Ge-doped polar orthorhombic Hf0.5Zr0.5O2 (Pca2₁) with Ge on 6.25% of cation sites ((001) epitaxial film, biaxial strain of -2%, alloy modelled by one Hf15Zr15Ge2O64 SQS, spatially uniform switching where the spacer layers turn polar and the polar layers turn into spacers) was studied in PBEsol (remark: not checked against measurements), where its switching barrier equals 39.0 meV per formula unit, its energy of the reversed state relative to the start, with the dopants left in place equals 0.3 meV per formula unit and its spontaneous polarization (half the charge switched along c) equals 53.0 μC/cm². Within r2SCAN, polar orthorhombic (Pca21) ZrO2 with Ba on 3.12% of the cation sites and compensating vacancies on 1.56% of the O sites ((001) film at +2% biaxial strain, one quasi-random Zr31BaO63 cell, lowest unconstrained path found for polarization reversal in 32 formula units) (remark: not checked against measurements; the path passes a structure below both polar states; its saddle is one of uniform reversal) is found to have a switching barrier of 17.1 meV per formula unit. Within HSE06 on r²SCAN+rVV10 geometries, polar orthorhombic (Pca21) ZrO2 with Gd on 6.25% of the cation sites and compensating vacancies on 1.56% of the O sites ((001) film at -2% biaxial strain, one quasi-random Zr30Gd2O63 cell, lowest unconstrained path found for polarization reversal in 32 formula units) (remark: not checked against measurements) is found to have a switching barrier of 18.6 meV per formula unit. polar orthorhombic (Pca21) HfO2 with Ni on 6.25% of the cation sites and compensating vacancies on 3.12% of the O sites (stress-free, one quasi-random Hf30Ni2O62 cell, uniform polarization reversal with oxygen crossing the cation planes, through Pbcm) was studied in PBEsol (remark: not checked against measurements), where its switching barrier equals 172.9 meV per formula unit, its energy of the reversed state relative to the start, with the dopants left in place equals 25.4 meV per formula unit and its spontaneous polarization (half the charge switched along c) equals 69.4 μC/cm². polar orthorhombic (Pca21) HfO2 with Y on 6.25% of the cation sites and F on 3.12% of the anion sites (stress-free, one quasi-random Hf30Y2O62F2 cell, lowest unconstrained path found for polarization reversal in 32 formula units) was studied in PBEsol (remark: not checked against measurements), where its switching barrier equals 48.9 meV per formula unit. Within LDA, polar orthorhombic (Pca21) ZrO2 with Ge on 6.25% of the cation sites ((111) film at +2% biaxial strain, one quasi-random Zr30Ge2O64 cell, uniform polarization reversal through the tetragonal structure) (remark: not checked against measurements; the polar phase is strongly distorted; the tetragonal structure is distorted) is found to have a switching barrier of 21.3 meV per formula unit, an energy of the reversed state relative to the start, with the dopants left in place of 19.2 meV per formula unit and a spontaneous polarization (half the charge switched along c) of 40.9 μC/cm². gallium-doped wurtzite Al0.67Sc0.33N (33.3% of cation sites) (stress-free, one Sc16Al16Ga16N48 SQS, most favourable unconstrained ferroelectric reversal path identified in a cell of 48 f.u.) was studied in PBEsol (remark: not checked against measurements), where its switching barrier equals 68.3 meV per formula unit. Within PBEsol, polar orthorhombic (Pca21) Hf0.5Zr0.5O2 with Ga on 6.25% of the cation sites and F on 3.12% of the anion sites (stress-free, one quasi-random Hf15Zr15Ga2O62F2 cell, uniform polarization reversal through the tetragonal structure) (remark: not checked against measurements; the tetragonal structure is distorted) is found to have a switching barrier of 49.7 meV per formula unit, an energy of the reversed state relative to the start, with the dopants left in place of 22.8 meV per formula unit and a spontaneous polarization (half the charge switched along c) of 46.9 μC/cm². Within r²SCAN+rVV10, yttrium-doped wurtzite AlN (16.7% of cation sites) (stress-free, one Al40Y8N48 SQS, most favourable unconstrained ferroelectric reversal path identified in a cell of 48 f.u.) (remark: not checked against measurements) is found to have a switching barrier of 62.7 meV per formula unit. Within r²SCAN+rVV10, HfO2 in the polar orthorhombic Pca2_1 structure with Y replacing 6.25% and Ce replacing 3.12% of the cations, charge-balanced by vacancies on 1.56% of the O sites (no applied stress, one quasirandom Hf29Y2CeO63 supercell, single-domain homogeneous reversal by way of the T phase (P4_2/nmc)) (remark: not checked against measurements) is found to have a switching barrier of 66.3 meV per formula unit, an energy of the reversed state relative to the start, with the dopants left in place of 28.6 meV per formula unit and a spontaneous polarization (half the charge switched along c) of 47.5 μC/cm². Within LDA, wurtzite AlN with Mg on 16.7% of the cation sites and Ti on 16.7% of the cation sites (stress-free, one quasi-random Al32Mg8Ti8N48 cell, uniform polarization reversal through the layered hexagonal structure) (remark: not checked against measurements) is found to have a switching barrier of 61.8 meV per formula unit, an energy of the reversed state relative to the start, with the dopants left in place of -1.8 meV per formula unit and a spontaneous polarization (half the charge switched along c) of 124.6 μC/cm². Within r²SCAN+rVV10, V-doped polar orthorhombic (Pca2_1) Hf0.5Zr0.5O2 with V on 12.5% of the cation sites and compensating vacancies on 3.12% of the cation sites (σ = 0, one Zr14Hf13V4O64 SQS supercell, coherent polarization reversal with polar/spacer layer exchange) (remark: not checked against measurements) is found to have a switching barrier of 40.3 meV per formula unit, an energy of the reversed state relative to the start, with the dopants left in place of 32.4 meV per formula unit and a spontaneous polarization (half the charge switched along c) of 41.2 μC/cm². Within r²SCAN+rVV10, ZrO2:Bi (Pca2₁, 6.25% cation-site substitution, 1.56% of O sites vacant for charge balance) (stress-free, one Zr30Bi2O63 SQS, most favourable unconstrained ferroelectric reversal path identified in a cell of 32 f.u.) (remark: not checked against measurements) is found to have a switching barrier of 35.2 meV per formula unit. Within r²SCAN+rVV10, wurtzite AlN with Mg on 4.17% of the cation sites and Ta on 2.08% of the cation sites (stress-free, one quasi-random Al45Mg2TaN48 cell, lowest unconstrained path found for polarization reversal in 48 formula units) (remark: not checked against measurements) is found to have a switching barrier of 88.7 meV per formula unit. boron-doped wurtzite GaN (16.7% of cation sites) ((0001) film, εxx = εyy = 0%, single SQS cell (Ga40B8N48), lowest unconstrained switching pathway found, 48 f.u. switched) was studied in HSE06 on r²SCAN+rVV10 geometries (remark: not checked against measurements), where its switching barrier equals 102.0 meV per formula unit. Within PBEsol, Te-doped polar orthorhombic Hf0.5Zr0.5O2 (Pca2₁) with Te on 3.12% of cation sites (fully relaxed, one Zr16Hf15TeO64 SQS, uniform shift-across (SA) switching path through Pbcm, O passing through the cation planes) (remark: not checked against measurements) is found to have a switching barrier of 155.8 meV per formula unit, an energy of the reversed state relative to the start, with the dopants left in place of 0.4 meV per formula unit and a spontaneous polarization (half the charge switched along c) of 68.5 μC/cm².